When a Ga atom (bonded to 4 O at 1.82 to 1.90 Å) in amorphous Ga-Zn oxide (Ga:Zn = 5:1) (defect-free, quenched sample 8) is calculated with LAK on r²SCAN geometries (remark: such values missed their lab check; a learned potential made the glass), the quadrupole coupling C_Q of ⁷¹Ga is 8.8 MHz. We ran r²SCAN+rVV10 on HfO2 (T phase, P42/nmc symmetry) (+3% biaxial strain relative to the polar phase's (101) plane, lowest-energy orientation for this phase) (remark: this method missed its lab check; the tetragonal cell is distorted, and is tetragonal only on average) and found that its energy relative to the polar Pca21 film is 27.7 meV per formula unit. When a Si atom (in C3H9Si; bonded to 3 C, and to O of the surface) of reacted SiMe3Cl (split into C3H10OSi (with OH from the slab, with no bond to the surface) and Cl (on Ga)) on GaN(10-10), with one OH on each top Ga and one H on each top N (coverage 1.01 per nm²) is calculated with r²SCAN ΔSCF on r²SCAN+rVV10 geometries (remark: its lab check passed, but had no case like this; other products may be lower), the core-level Si 2p3/2 binding energy (from the vacuum level of the adsorbate-free surface, calibrated to one measured line) is 105.30 eV. We ran harmonic transition-state theory on rev-vdW-DF2 on HCOOH(ads) → CHOH(ads) + O(ads) on acetylacetonate-covered Rh(211) (1.7 ligands/nm²) (1.78 nm² cell, acac: acetylacetonate) (remark: this method missed its lab check on clean surfaces' barriers; any barrier to entering the layer is left out) and found that its log10 of the reaction probability per collision from the gas (300 °C, if the layer doesn't block it) is -4.6. We ran hybrid DFT (HSE06) on Mg on Ga's site next to Si on Ga's site in beta-Ga2O3 in C2/m (charge +1, spin 1/2, on the Ga site with 4 O at a mean 1.84 Å and the Ga site with 6 O at a mean 2.00 Å, about C1 symmetry, nucleus: Ga with 4 O at 1.83 to 1.87 Å, 4.36 Å from the atom with the most spin) and found that its net spin on the atom (in its Voronoi cell) is 0.001 electrons, its net p spin on the atom (in its PAW sphere) is 0.001 electrons and its net d spin on the atom (in its PAW sphere) is 0.001 electrons. We ran hybrid DFT (HSE06) on a pair made of Zr incorporated on the Sc sublattice and Al incorporated on the Sc sublattice in cubic Sc2O3 in No. 206 (most stable geometry for each charge state) (remark: the supercell may bias an open shell's anisotropy; its two charges lie on unlike sites or axes; not checked against measurements) and found that its transition level above the valence band top at a hydrostatic volume change of -1.5% (+1/0) is 5.123 eV, its transition level above the valence band top at a hydrostatic volume change of +1.5% (+1/0) is 5.073 eV, its transition level above the valence band top at -2% biaxial strain in the (001) plane in the most favourable orientation (+1/0) is 5.062 eV, its transition level above the valence band top at +2% biaxial strain in the (001) plane in the most favourable orientation (+1/0) is 4.963 eV, its transition level above the valence band top at -1% strain under uniaxial stress along [110] in the most favourable orientation (+1/0) is 5.086 eV and its transition level above the valence band top at +1% strain under uniaxial stress along [110] in the most favourable orientation (+1/0) is 5.068 eV. When the Nb vacancy on Nb/Si-terminated C40 NbSi2(11-20) (ideal cut, lowest-energy termination) is calculated with r²SCAN + transition-state theory with r²SCAN vibrations (remark: this method missed its lab check on pure metals' adatoms; a lower path may exist; may not be converged with the cell's size; this ideal face wouldn't be stable in equilibrium), the log10 of the defect's own diffusion coefficient in cm²/s at 300 °C (along [001]) is -32.8, the log10 of the surface mass-transport diffusivity δD in cm³/s at 100 °C (along [001], stoichiometric crystal) is -61.0, the log10 of the surface mass-transport diffusivity δD in cm³/s at 300 °C (along [001], stoichiometric crystal) is -42.6 and the log10 of the surface mass-transport diffusivity δD in cm³/s at 400 °C (along [001], stoichiometric crystal) is -37.5. When an O atom (bonded to 3 In and 2 Ga; 3.36 Å from the defect) at an O vacancy (charge 0; the missing O was bonded to 2 In and 2 Ga; nearest metals Ga at 1.6 Å, Ga at 1.7 Å, In at 2.6 Å, In at 2.8 Å and Ga at 3.4 Å) in amorphous In-Ga-O with In:Ga = 2:1 is calculated with HSE06 on r²SCAN geometries (remark: such values missed their lab check; a learned potential made the glass; includes a lasting rearrangement of the glass), the quadrupole coupling C_Q of ¹⁷O is 2.30 MHz. When *Al(CH2CHCH2)(C2H5)2 → *Al(CH2CHCH2)(C2H5) + *C2H5 on the Al-terminated (100) facet of NiAl is calculated with rev-vdW-DF2 (remark: this method missed its lab check), the activation barrier from the adsorbed reactant is 0.53 eV and the energy of the transition state relative to the gas-phase reactant is -2.25 eV. We ran DFT (r2SCAN) on the 3C polytype of SiC (F-43m) in which zinc substitutes for 1.56% of the carbon atoms (7.6×10²⁰ dopants per cm³) (neutral dopants arranged periodically, fixed undoped r2SCAN cell, without spin-orbit interaction) (remark: not checked against measurements) and found that its shift of the valence band edge on doping (aligned at the host's cores) is -0.099 eV, its spectral weight kept by the valence band edge is 86 %, its share of the valence band edge on Zn is 0.5 %, its spin splitting of the valence band edge (minority minus majority) is 0.017 eV, its shift of the conduction band edge on doping (aligned at the host's cores) is 0.042 eV and its spectral weight kept by the conduction band edge is 97 %. We ran r²SCAN ΔSCF on an In atom (with a share of the trapped electrons; neighbours O at 2.12, 2.19 and 2.29 Å; nearest metal Zn at 2.90 Å; 3.8 Å from the defect) at interstitial H (charge -1; as a hydroxyl; nearest metals Zn at 2.3 Å, Zn at 2.5 Å, In at 2.8 Å, Zn at 3.3 Å and In at 3.3 Å) in amorphous In-Zn-O with In:Zn = 1:1 (remark: not checked against measurements; a learned potential made the glass; it may ionize in a larger cell; metals trap two of the electrons, and in HSE06 such forms are almost never as stable as charge +1; without the cell's charged background, about 0.2 eV higher per unit of positive charge) and found that its core-level In 3d binding-energy shift (relative to its element's mean in the defect-free film) is -0.98 eV. We ran rev-vdW-DF2//r²SCAN+rVV10 on a neutral As atom on Ge's site in clean Ge(001)-(2×1) surface, ε_xx = ε_yy = −3.0% (surface supercell of 1.20 nm²) (remark: r2SCAN+rVV10 missed its lab check) and found that its segregation energy from the ninth atomic layer to the second atomic layer (negative if favourable) is -0.84 eV. We ran PBE0-D3(BJ)/SMD//B3LYP-D4 on hydrolysis of the W–O bond in the WO3 cluster model WO2(OH)-OWO2OH by H2O in aqueous solution (hydrolysis in pure H₂O, 3 explicit waters in addition to the reactants) (remark: this method missed its lab check; the change with temperature is unreliable; the metal has fewer neighbors than in many solids, so may react far more easily than its film; the metal may hold too few waters; ωB97M-V's barriers on metals are below measured ones; forms with a further bridge, which can be much lower, were left out) and found that its log10 of the Eyring rate per bond in s⁻¹ (80 °C, in pure water) is 8.8 and its log10 of the Eyring rate per bond in s⁻¹ (160 °C, in pure water) is 9.3. We ran hybrid DFT (HSE06) on N substituting for O, with H added, near the a-HfO2/a-In2O3 interface (in the amorphous In2O3, 2.3 Å away from interface 1) (remark: one site in one model) and found that its net spin moment (charge state +2) is 0.00 μB. We ran optB86b-vdW on r²SCAN geometries on vacancy-mediated migration of Be in MoP in No. 187 (substitutional on the Mo site, paired with V_Mo) (remark: not checked against measurements; a structure wasn't relaxed in its final electronic state; an upper bound; activation energies built on it missed their lab check) and found that its migration barrier (within the (001) plane) is 3.87 eV, its upper bound on the migration barrier (in all three dimensions) is 4.16 eV and its top of the highest hop in which the guest moves (above the lowest guest-vacancy pair) is 2.96 eV. We ran r²SCAN+rVV10 on Be-doped polar orthorhombic Hf0.5Zr0.5O2 (Pca2₁) with Be on 3.12% of cation sites and charge-compensating vacancies on 1.56% of O sites (Zr16Hf15BeO63 SQS (one configuration), (111) film strained biaxially by 0%, collective polarization reversal with role reversal of polar and spacer layers) (remark: this method missed its lab check; real films switch at far lower fields) and found that its intrinsic coercive field from the path's steepest slope (forward) is 11.4 MV/cm and its intrinsic coercive field from the path's steepest slope (backward) is 11.4 MV/cm. When the reaction Ni(dmap)2* → Ni(CH3N(CH3)CH2C(CH3)O)(dmap)* + H* on Ni/Si-terminated NiSi(111) precovered with 3.9 CH3 per nm² (1.54 nm² cell, dmap: 1-dimethylamino-2-propoxide) is calculated with harmonic transition-state theory on r²SCAN+rVV10//rev-vdW-DF2 (remark: the same calculation in rev-vdW-DF2 missed its lab check on clean surfaces' barriers; the barrier may be far too high, as the path may not begin at the reactant's lowest pose; the layer rearranges into a higher form than its reference, and a lower one may exist; may be too fast, as any rise to the separated fragments isn't counted), the log10 of the reaction probability per collision from the gas (300 °C, if the layer doesn't block it) is -7.4. When the band of the Si-O stretch of O bonded to Hf and Si (mixed with the Si-O stretch of OH bonded to Si; the lower in wavenumber of 2 such; one mode per cell) at the reacting site before the step (O)2Hf(NEtMe)2* + H2O → (O)2Hf(NEtMe)(OH)* + HNEtMe (earlier: Hf(NEtMe)4 binds at O-H and loses NEtMe as HNEtMe, then the grafted group loses NEtMe as HNEtMe to another O-H) on a-SiO2 terminated by OH at an areal density of 4.1 nm⁻² (simulation cell of 1.5 nm²) is calculated with DFT (PBEsol) (remark: not checked against measurements; one small patch, and a learned potential made the glass), the infrared intensity (per cell, field normal to the surface) is 37 km/mol. We ran RPBE//r²SCAN+rVV10 on the reaction WCl5 → WCl4* + Cl* (dissociative adsorption) on uncovered Cu(110) surface (surface supercell of 1.08 nm²) (remark: not checked against measurements) and found that its adsorption energy before reaction (negative if bound) is -1.29 eV, its reaction energy (from the separated reactants to the product) is -1.12 eV and its reaction energy (from the separated reactants to the product, at the best site found) is -1.79 eV. We ran HISS on N added to a regular Si-Si bond near the interface of SiO2 on Si-strained Si0.5Ge0.5(001) (Si0.5Ge0.5 side of interface 1, d = 1.6 Å) (remark: one site in one model; the defect moves or rebonds away from this site; not checked against measurements) and found that its binding energy (positive if bound) relative to a free N atom (charge +1 before and after) is 8.14 eV, its binding energy (positive if bound) relative to a free N atom (Fermi level at the VBM of Si0.5Ge0.5) is 6.84 eV and its binding energy (positive if bound) relative to a free N atom (Fermi level at mid-gap of Si0.5Ge0.5) is 6.35 eV. When Sn-doped wurtzite Zn0.67Mg0.33O with Sn on 4.17% of cation sites and charge-compensating vacancies on 4.17% of cation sites (zero external stress, single Zn28Mg16Sn2O48 SQS cell, concerted ferroelectric switching via layered hexagonal geometry) is calculated with DFT-LDA (remark: the same calculation in r2SCAN+rVV10 missed its lab check; real films switch at far lower fields), the intrinsic coercive field from the path's steepest slope (forward) is 5.3 MV/cm and the intrinsic coercive field from the path's steepest slope (backward) is 6.5 MV/cm. We ran hybrid DFT (HSE06) on Cl_i in a-Ga-Zn-O (Ga:Zn = 2:1) (Fermi energy at E_C, chemical potential set by ½Cl2) (remark: a learned potential made the glass; not checked against measurements) and found that its standard deviation over sites of the formation energy (charge -1) is 0.51 eV. We ran r²SCAN + one-dimensional multiphonon theory with HSE06 coupling on a pair made of P incorporated on the C sublattice and Mg incorporated on the Si sublattice in 4H-SiC (on the quasi-cubic site of C and the quasi-cubic site of Si, net spin 1 μB at charge 0 and 0 μB at charge -1) (remark: from an extrapolated curve; such values missed their lab check badly, and real capture can be far faster) and found that its direct multiphonon capture cross-section at 300 K (hole capture at charge -1) is 1.9e-14 cm². When an O atom (bonded to 4 Zn; 3.42 Å from the defect) at interstitial H (charge -1; as a hydroxyl; nearest metals Zn at 2.6 Å, In at 2.7 Å, Ga at 2.8 Å, Zn at 2.8 Å and In at 2.8 Å) in amorphous In-Ga-Zn-O (In:Ga:Zn = 5:1:6) is calculated with LAK on r²SCAN geometries (remark: such values missed their lab check; a learned potential made the glass; it may ionize in a larger cell; metals trap two of the electrons, and in HSE06 such forms are almost never as stable as charge +1), the quadrupole coupling C_Q of ¹⁷O is -1.89 MHz.